Simulation summary

- 3-hexyne adsorbed on amorphous Si3N4 with 4.3 NH2 and 4.3 NH per nm², coverage 0.86 per nm², reacted: 1 of its C on 1 N, 1 of its C on 1 Si, inserted into a surface bond, and in the surface 1 Si-N bond opened: HSE06-D3//r2SCAN+rVV10 (remark: not checked against measurements; one small patch, and a learned potential made the glass; the surface is metastable, as it has a lower form; other products may be lower) reactive adsorption energy from the gas (negative if exothermic) -1.75 eV
- CuCl2(001) slab, reaction Cu* + 2 Cl* + N2H4(g) → Cu vacancy + CuCl2(N2H4)(g) at a top Cu atom (originally bonded to 4 Cl), lateral cell area of 1.67 nm²: RPBE//r2SCAN+rVV10 (remark: not checked against measurements; a lower magnetic state may exist; its electronic state is in doubt) overall reaction energy per atom removed 0.28 eV
- Al(CH3)2Cl_ads → Al(CH3)2_ads + Cl_ads on aluminum-terminated Al3Ta(110): r2SCAN+rVV10//rev-vdW-DF2 (remark: this method puts whole depositions too far uphill) reaction energy (each species adsorbed separately) 0.54 eV
- cubic scandia, W-on-Sc substitution, at the 8a Wyckoff position with 6 O nearest neighbours, average distance 2.12 Å: HSE06 (remark: spin-orbit coupling matters here, and is left out; less sure for a partly filled d or f shell; the host's gap may be too narrow) transition level above valence band (0/-1) 5.47 eV, transition level below conduction band (0/-1) 0.24 eV
- α-cristobalite SiO2(101) with OSiMe3 and OH coverages of 2.4 and 2.4 nm⁻², C atom (in C5H8O2; bonded to 2 C and O) of reacted acetylacetone (enol) (turned into C6H11O2 (with CH3 from the slab, on Si)), coverage = 0.61/nm2: r2SCAN ΔSCF on r2SCAN+rVV10 geometries (remark: its lab check passed, but had no case like this; one of several forms of this termination; other products may be lower) core-level C 1s binding energy (from the vacuum level of the adsorbate-free surface, calibrated to one measured line) 290.71 eV
- LaLuO3 crystallized in a perovskite lattice, (001) film, +3% epitaxial strain, P21/m phase, pseudocubic a ≤ b, monodomain, at constant strain and T = 0 K: r2SCAN+rVV10 with PBEsol's Born charges and ε∞ (remark: not checked against measurements) mean static permittivity 35.5, static permittivity normal to the film 25.2, static permittivity along a 38.6, static permittivity along b 42.9, static permittivity along c 25.1
- clean Al(111) surface, surface Al atom (bonded to 9 Al, and to C of the adsorbate; level with the adsorbate-free surface's top heavy atom) beside the adsorbed product of the step Ru(dmbd)(CO)3 → Ru(dmbd)(CO)2* + CO* (dmbd = 2,3-dimethylbutadiene), coverage = 0.91/nm2: RPBE ΔSCF on r2SCAN+rVV10 geometries (remark: its lab check passed, but had no case like this; the product may have lower forms) core-level Al 2p3/2 binding energy (from the Fermi level, calibrated to one measured line) 72.92 eV, core-level Al 2p3/2 binding-energy shift (relative to the substrate's own line) 0.27 eV
- Lu3Ge4 (Cmcm), r2SCAN structure, axes a < b < c: r²SCAN product ρλ of resistivity and mean free path (constant mean free path, along a) 22.3 ×10⁻¹⁶ Ω m², product ρλ of resistivity and mean free path (constant mean free path, along b) 35.3 ×10⁻¹⁶ Ω m², product ρλ of resistivity and mean free path (constant mean free path, along c) 25.6 ×10⁻¹⁶ Ω m², product ρλ of resistivity and mean free path (constant mean free path, from the conductivity's mean over directions) 26.7 ×10⁻¹⁶ Ω m²
- diamond cubic silicon, substitutional N, defect charge -1, N in a relaxed off-site position, scattering by free carriers excluded, 1e20 defects per cm³: HSE06 (partly with r2SCAN force constants) + T-matrix and Boltzmann transport (remark: the same calculation in r2SCAN missed its lab check on dopants that give free carriers; from a small supercell, whose images affect the defect strongly) reduction of the lattice thermal conductivity at 300 K 58 %, added thermal resistivity at 300 K 8.0 m K/kW
- amorphous In-Ga oxide (In:Ga = 2:1), O atom (bonded to 1 In and 2 Ga; 2.56 Å from the defect) at interstitial H (charge -1; as a hydroxyl; nearest metals In at 2.5 Å, Ga at 2.5 Å, In at 2.6 Å, In at 2.6 Å and In at 2.9 Å): HSE06 on r2SCAN geometries (remark: such values missed their lab check; a learned potential made the glass; it may ionize in a larger cell; metals trap two of the electrons, and in HSE06 such forms are almost never as stable as charge +1; includes a lasting rearrangement of the glass) quadrupole coupling C_Q of ¹⁷O 2.64 MHz
- the gas-phase dissociation SeHEt → SeEt + H: CCSD(T)//ωB97X-D3(BJ) (remark: not checked against measurements) bond dissociation energy at 0 K 3.21 eV
- Ga-P hydrolysis step in acidic wet etching of GaP (modeled by the Ga(OH)2(H2O)-PH2 cluster) with aqueous H3O⁺, no further explicit waters, etchant at 1 mol/L, hydrolysis: ωB97M-V/SMD//B3LYP-D4 (remark: this method missed its lab check; includes the metal's uptake of water; the metal may hold too few waters; with so few waters the separated reactants lie too high, so the etchant seems too reactive) Gibbs energy of the reactant complex relative to the separated reactants (25 °C) -62.8 kJ/mol, Gibbs energy of the first transition state relative to the separated reactants (2 H transfers, 25 °C) 21.8 kJ/mol, Gibbs energy of the intermediate relative to the separated reactants (with the bond whole and no new group other than water on the metal, 25 °C) -44.6 kJ/mol, Gibbs energy of the second transition state relative to the separated reactants (Ga-P breaks, 25 °C) -42.8 kJ/mol, Gibbs energy of the product complex relative to the separated reactants (25 °C) -46.0 kJ/mol
- gaseous Ru(OH)3, name: trihydroxoruthenium: ωB97M-V without VV10//ωB97X-D3(BJ) dipole moment 1.24 D
- Y substituting for Zr paired with an O vacancy at the 180° domain wall on (100) in polar orthorhombic (Pca2₁) ZrO2, X2^- mode keeps its sign across the DW, polar layers unshifted, q = +1, pair at (0, 0, 0) and (0.25, -0.25, 0.25) in the nonpolar reference cell, O_3c site, 1 pair/51 Å² of DW: r2SCAN on r2SCAN+rVV10 geometries (remark: not checked against measurements; the defect changes its form as the wall passes; a layer can be half reversed, so the wall's places are only nominal; the wall slides freely from some places; the fixed cell favours places midway through a step; the wall is held partway through a step, so it depends on the defects' spacing; uncorrected for its images' field, which can attract the wall) binding energy to the wall (positive if they attract) 0.477 eV
- an isolated pair of neutral N and Ga atoms, lowest electronic state found: scalar-relativistic r2SCAN energy of the next electron configuration found above the lowest (1.3 Å apart) 0.99 eV, energy of the next electron configuration found above the lowest (1.4 Å apart) 0.29 eV, energy of the next electron configuration found above the lowest (1.5 Å apart) 0.27 eV, energy of the next electron configuration found above the lowest (1.6 Å apart) 0.74 eV
- ZnMe2 adsorbed on hydroxylated bixbyite In2O3(111), with 3.4 bridging OH per nm², coverage 0.56 per nm², intact: r2SCAN+rVV10 (remark: not checked against measurements; at best metastable, as a reacted form is lower in r2SCAN+rVV10) adsorption energy (negative if bound) -1.06 eV
- isolated neutral Ar–Ti atom pair, lowest state identified, spin-unrestricted SCF: scalar-relativistic CCSD(T) (remark: unlike r2SCAN's) net number of unpaired spins (2.8 Å apart) 2, net number of unpaired spins (3 Å apart) 2
- hafnon (hafnium silicate), Cl in an interstitial position, chemical potentials referenced to the elemental phases: rev-vdW-DF2 with HSE06 band edges (remark: a lower state may be missing; not checked against measurements) formation energy with Fermi level in mid gap 4.81 eV, most stable charge with Fermi level in mid gap -1 e
- a-Al2O3 with an OH site density of 7.2 sites/nm², reaction O-[C3H9Si]* + GaMe3 → O-GaMe2* + [C3H9Si]Me (GaMe3 = trimethylgallium) at a full inhibitor layer of (dimethylamino)trimethylsilane (bound by SiMe3(NMe2) + H* → SiC3H9* + C2H7N; 2.7 per nm²), less one molecule per cell,, lateral cell area: 1.11 nm²: r2SCAN+rVV10 (remark: an unconfirmed saddle; one patch of a glass that a learned potential made; the slab has a lower form) reacting Si-C distance at the transition state 2.26 Å, reacting Ga-O distance at the transition state 1.91 Å, reacting Si-O distance at the transition state 1.86 Å, reacting Ga-C distance at the transition state 2.15 Å
- bare Au(111) surface, ordered monolayer of the thiol C8H18S (R-SH → RS* + ½ H2, R = octyl), 3.92 molecules/nm², 2 per cell: rev-vdW-DF2 (remark: without the metal adatoms that real thiolates bind; without the herringbone reconstruction) number of gauche bonds in the tails 0 per cell, mean number of bonds to the surface 2 per molecule, mean bond length from the molecule's S to the surface's Au 2.48 Å
- isolated neutral Si–Kr atom pair, lowest-energy electronic solution found, vs. two non-interacting atoms: scalar-relativistic MP2 (remark: not checked against measurements) interaction energy (0.2 Å apart) 9522.1 eV, interaction energy (0.25 Å apart) 5920.9 eV, interaction energy (0.3 Å apart) 3849.4 eV, interaction energy (0.35 Å apart) 2627.0 eV, interaction energy (0.4 Å apart) 1876.8 eV, interaction energy (0.45 Å apart) 1392.1 eV
- hydrogen transfer from CHCHC* to the Sc/Si-terminated ScSi(010) surface (c < a < b axis convention) to give CHCC* and H*: harmonic transition-state theory on rev-vdW-DF2 (remark: this method missed its lab check on barriers) log10 of the forward rate constant in s⁻¹ (200 °C) -2.2, log10 of the forward rate constant in s⁻¹ (300 °C) 0.5, log10 of the forward rate constant in s⁻¹ (400 °C) 2.5
- the aqueous cleavage of the Si-O bond of Si(CH3)2(OH)-OSiH3 (a cluster model of a low-k organosilicate) by H3PO4, 3 further explicit waters, etchant at 1 mol/L, direct path with no adduct: r2SCAN-D4/SMD//B3LYP-D4 (remark: this method missed its lab check) Gibbs energy of the reactant complex relative to the separated reactants (25 °C) 12.8 kJ/mol, Gibbs energy of the transition state relative to the separated reactants (Si-O forms, Si-O breaks and 2 H transfers, 25 °C) 89.7 kJ/mol, Gibbs energy of the product complex relative to the separated reactants (25 °C) 11.4 kJ/mol
- (CH3)2CN⁺ (rearranged) + H + 2e⁻ channel in the electron ionization of gas-phase NiPr, parent molecule: isopropylnitrene: r2SCAN-D4//ωB97X-D3(BJ) (remark: not checked against measurements) thermochemical threshold energy at 0 K 7.55 eV
- aqueous-phase deprotonation step [Si(C6H6O7)(OH)2(H2O)] → [Si(C6H6O7)(OH)3]⁻ + H⁺, ligand, in any protonation state: citrate: ωB97M-V/SMD//B3LYP-D4 with no outer waters and a literature proton hydration energy (remark: this method missed its lab check; the method's mean absolute error on like measurements is 4.1 log units) pKa at 25 °C -1.9, standard Gibbs energy of reaction at 25 °C -11.1 kJ/mol
- the gas-phase dissociative ionization e⁻ + HfClBr2 → HfBr2⁺ + Cl + 2 e⁻: PBE0-D3(BJ)//ωB97X-D3(BJ) (remark: not checked against measurements) thermochemical threshold energy at 0 K 12.52 eV
- gas-phase dissociation GeHEt⁺ → GeEt + H⁺: ωB97M-V//ωB97X-D3(BJ) (remark: not checked against measurements) dissociation energy at 0 K 8.19 eV
- gas-phase conversion of AlH(CH3)2 to Al(SiCl3)(CH3)2 via silylation by Si2Cl6 with release of SiHCl3: PW6B95-D3(BJ)//ωB97X-D3(BJ) (remark: not checked against measurements) reaction enthalpy at 298 K -18.6 kJ/mol
- organosilicate glass (SiCOH) with two methyl groups to three Si (modelled as Si27C18O45H54), one triplet O2 molecule, at one cell's bottleneck, centred 1.9 Å from the nearest atom of the undisturbed glass, closest contact O to H 2.31 Å: r2SCAN on r2SCAN+rVV10 geometries (remark: not checked against measurements; the glass is a bond-switching model; the search can miss sites where the gas takes an electron or reacts; the gas only turns or shifts at the saddle; the top is approximate, as no saddle converged) barrier to permeation (highest point of the easiest path through the glass, relative to the free gas) 0.26 eV, barrier to diffusion (highest point of the easiest path through the glass, relative to the lowest site) 0.33 eV
- CaTl3 (Pm-3m), at the r2SCAN equilibrium geometry: LAK + Boltzmann transport with a constant relaxation time (remark: the same calculation in r2SCAN missed its lab check on Hall coefficients for a constant mean free path) ordinary weak-field Hall coefficient at 295 K (negative if electron-like) -1.21 ×10⁻¹⁰ m³/C
- underdense amorphous InGaZnO4 of density 4.75 g/cm³, O atom (bonded to 1 In and 3 Zn at 1.95 to 2.06 Å), sample 3, generated by quenching, no defect introduced: LAK on r2SCAN geometries (remark: such values missed their lab check; a learned potential made the glass) quadrupole coupling C_Q of ¹⁷O -2.33 MHz
- hydroxylated (-111)-oriented monoclinic HfO2 surface with 2.3 × 10¹⁴ terminal and 2.3 × 10¹⁴ bridging OH per cm², band of the Hf-Cl stretch of Cl bonded to Hf (mixed with the skeletal bend at Hf bonded to three Cl and three O; skeletal bend at Hf bonded to Cl and six O; one mode per cell) at the reacting site before the step O-H* + O-HfCl3* → (O)2HfCl2* + HCl (earlier: HfCl4 binds at O-H and loses Cl as HCl), lateral cell size 1.3 nm²: PBEsol (remark: not checked against measurements; less sure, as it couples to atoms that were held) infrared intensity (per cell, field normal to the surface) 8.0 km/mol